Calculated properties

[rev-vdW-DF2] gaseous ZnC10H20N2S4, the monomer of Zn2(S2CNEt2)4, from the crystal with space group P21/c, 2 formula units per primitive cell: dipole moment μ = 0.00 D, lowest harmonic frequency ω_min = 18 cm-1
[ωB97M-V without VV10//ωB97X-D3(BJ)] gaseous WH2, name: tungsten dihydride: μ = 2.21 D
[rev-vdW-DF2] gaseous Cu(C4H2Cl6N3)2 (C4H2Cl6N3 has SMILES N=C(N=C([NH-])C(Cl)(Cl)Cl)C(Cl)(Cl)Cl), from the crystal with space group P-1, 1 formula unit per primitive cell: dipole moment μ = 0.02 D, lowest harmonic frequency ω_min = 6 cm-1, average Cu-N bond distance = 1.942 Å
[ωB97M-V without VV10//ωB97X-D3(BJ)] gaseous WO2(OMe)2, name: dimethoxodioxotungsten: μ = 3.42 D
[scalar-relativistic r2SCAN] an isolated pair of neutral Ti and Ag atoms, lowest electronic state found, positive if the Ag end is positive: dipole moment at a separation of 0.6 Å = -3.76 D, dipole moment at a separation of 0.7 Å = -2.95 D, dipole moment at a separation of 0.8 Å = -2.91 D, dipole moment at a separation of 0.9 Å = -3.33 D, dipole moment at a separation of 1 Å = -3.85 D, dipole moment at a separation of 1.1 Å = -4.21 D
[scalar-relativistic r2SCAN] isolated neutral V–Hg atom pair, lowest electronic state found, positive when Hg carries the partial positive charge: dipole moment at a separation of 1.3 Å = -1.95 D, dipole moment at a separation of 1.4 Å = -2.15 D, dipole moment at a separation of 1.5 Å = -1.80 D, dipole moment at a separation of 1.6 Å = -1.43 D, dipole moment at a separation of 1.8 Å = -0.79 D, dipole moment at a separation of 2 Å = -0.22 D
[PBE0-D3(BJ)] gaseous Fe(thd)2, thd: 2,2,6,6-tetramethyl-3,5-heptanedionato: electric dipole moment = 0.00 D, highest occupied molecular orbital eigenvalue, ε_HOMO = -5.44 eV, computed ε_LUMO − ε_HOMO = 4.30 eV, E_ZPVE = 1483.1 kJ/mol, standard-state entropy at 298 K = 832 J/(mol K), wavenumber of the strongest IR-active mode in the harmonic approximation = 1566 cm-1
[ωB97M-V without VV10//ωB97X-D3(BJ)] gaseous Ni(CO)(PF3), name: carbonyl(trifluorophosphine)nickel: μ = 1.58 D
[ωB97M-V without VV10//ωB97X-D3(BJ)] gaseous InH2(hmds), name: (bis(trimethylsilyl)amido)dihydridoindium: μ = 0.20 D
[ωB97M-V without VV10//ωB97X-D3(BJ)] gaseous Cu(CNMe), name: (methyl isocyanide)copper: μ = 7.81 D
[ωB97M-V without VV10//ωB97X-D3(BJ)] gaseous Fe(C2Me2)(CO)3, name: (2-butyne)tricarbonyliron: μ = 2.47 D
[PBE0-D3(BJ)] gaseous [Mg(iPr)2]2: electric dipole moment = 1.30 D, highest occupied molecular orbital eigenvalue, ε_HOMO = -5.73 eV, computed ε_LUMO − ε_HOMO = 4.91 eV, E_ZPVE = 967.6 kJ/mol, standard-state entropy at 298 K = 675 J/(mol K), wavenumber of the strongest IR-active mode in the harmonic approximation = 2973 cm-1
[ωB97X-D3(BJ)] gaseous Mo(SiH3)Cl3: dipole moment μ = 0.26 D
[ωB97M-V without VV10//ωB97X-D3(BJ)] gaseous SiH(NSi2H6), name: (disilylamido)hydridosilicon: μ = 0.51 D
[ωB97X-D3(BJ)] gaseous MoH(cyclo[CH2CHCHCHCHCHCH])(OSiF(OSiH3)2)(CO)2 (remark: a species has a lower, rearranged form): dipole moment μ = 5.06 D
[PBE0-D3(BJ)] gaseous [Mo(OEt)4]2 (remark: a ground state's spin is unsure): electric dipole moment = 0.22 D, highest occupied molecular orbital eigenvalue, ε_HOMO = -4.96 eV, computed ε_LUMO − ε_HOMO = 3.74 eV, E_ZPVE = 1482.5 kJ/mol, standard-state entropy at 298 K = 969 J/(mol K), wavenumber of the strongest IR-active mode in the harmonic approximation = 1090 cm-1
[ωB97M-V without VV10//ωB97X-D3(BJ)] gaseous SiClBr2, name: dibromochlorosilyl radical: μ = 0.56 D
[PBE0-D3(BJ)] gaseous PEtCl2: electric dipole moment = 2.31 D, highest occupied molecular orbital eigenvalue, ε_HOMO = -7.41 eV, computed ε_LUMO − ε_HOMO = 6.44 eV, E_ZPVE = 182.9 kJ/mol, standard-state entropy at 298 K = 350 J/(mol K), wavenumber of the strongest IR-active mode in the harmonic approximation = 493 cm-1
[scalar-relativistic r2SCAN] an isolated pair of neutral O and Mo atoms, lowest electronic state found, positive if the Mo end is positive: dipole moment at a separation of 0.15 Å = 0.07 D, dipole moment at a separation of 0.2 Å = 2.11 D, dipole moment at a separation of 0.25 Å = 2.48 D, dipole moment at a separation of 0.3 Å = 2.71 D, dipole moment at a separation of 0.35 Å = 2.74 D, dipole moment at a separation of 0.4 Å = 2.48 D
[scalar-relativistic r2SCAN] isolated neutral Cr–Ta atom pair, lowest electronic state found, positive when Ta carries the partial positive charge: dipole moment at a separation of 0.7 Å = 3.00 D, dipole moment at a separation of 0.8 Å = -0.92 D, dipole moment at a separation of 0.9 Å = -1.19 D, dipole moment at a separation of 1 Å = -1.17 D, dipole moment at a separation of 1.1 Å = -1.21 D, dipole moment at a separation of 1.2 Å = -1.33 D
[ωB97M-V without VV10//ωB97X-D3(BJ)] gaseous HfCp2F2, name: bis(cyclopentadienyl)difluorohafnium: μ = 3.33 D
[ωB97X-V] gaseous RuH(BH2O)F4 (remark: spin-contaminated; a species has a lower, rearranged form): dipole moment μ = 3.60 D
[PBE0-D3(BJ)] gaseous RhF3: electric dipole moment = 2.39 D, highest occupied molecular orbital eigenvalue, ε_HOMO = -9.05 eV, computed ε_LUMO − ε_HOMO = 3.88 eV, E_ZPVE = 15.4 kJ/mol, standard-state entropy at 298 K = 317 J/(mol K), wavenumber of the strongest IR-active mode in the harmonic approximation = 727 cm-1
[scalar-relativistic r2SCAN] isolated neutral Ge–Se atom pair, lowest electronic state found, positive when Se carries the partial positive charge: dipole moment at a separation of 0.6 Å = 0.95 D, dipole moment at a separation of 0.7 Å = 0.67 D, dipole moment at a separation of 0.8 Å = 0.86 D, dipole moment at a separation of 0.9 Å = 1.08 D, dipole moment at a separation of 1 Å = 1.22 D, dipole moment at a separation of 1.1 Å = 1.28 D